Within HSE06 hybrid DFT, Ag$_{3}$Al$_{4}$Co in P4/mmm, no. 123 is found to have a density of states N(E) averaged over approximately E$_{F}$ ± 0.2 eV of 0.214 states/eV per atom, a near-E$_{F}$ spin polarization of 4.38 % and a largest atomic spin magnetic moment of 1.293 Bohr magnetons.
Within DFT (PBEsol), AgIrTi$_{4}$ in P4/mmm, no. 123 (at 4 GPa) is found to have a density of states N(E) averaged over approximately E$_{F}$ ± 0.2 eV of 0.521 states/eV per atom.